Calculated properties

* GaV₂N (No. 194), (101̄2) facet: r2SCAN γ_surf 1.81 J m-2
* ZrCuSiAs-type MnLaAsO, nickel in an interstitial position (Niᵢ): r2SCAN E_bind (single Ni interstitial) -1.95 eV, ΔV_rel(Ni_i) 12.4 Å³, net cell magnetic moment change ΔM for one added Ni atom 0.00 μ_B
* Al₂W₃Si₄ (No. 5): r2SCAN root mean square Fermi velocity 3.29 10⁵ m/s, plasma frequency along the a axis 2.08 eV, plasma frequency ω_p along b 2.37 eV, ω_p,c 3.68 eV
* USnTe4 (Imm2): r2SCAN+rVV10 exfoliation energy per unit area 24.7 meV Å⁻², non-dispersion part of the exfoliation energy 7.8 meV Å⁻²
* Nb₁₂Ga₃AsO₃₆ (No. 8): r2SCANh volume per atom 12.3 A^3/atom
* Mg₂Sr₃O₅ (No. 71): r2SCAN total magnetic moment per atom 0.00 μ_B/atom
* 4H-ZnS, (112̄0) facet: RPBE RPBE adsorption energy of H 1.67 eV
* Ta3AsTe3 (P63/m), (12-31) surface: PBEsol electron work function 4.32 eV